Te_P at the In core of the 30° Shockley partial dislocation in indium monophosphide (F-43m) (Burgers vector 1/6⟨112⟩, line along ⟨110⟩, glide plane (111), core structure: glide set, with its core atoms paired along the line, one defect per 16.7 Å of line) was studied in r²SCAN, where its shortest bond length of Te at the dislocation core in the +1 charge state equals 2.85 angstrom, its Löwdin atomic charge of Te at the dislocation core (defect charge state +1) equals 0.04 e, its distance from the dislocation core center to the most stable site, q = +1 equals 2.1 angstrom and its Voronoi excess volume, before segregation, of its most favourable core site at charge +1 equals 7.3 %.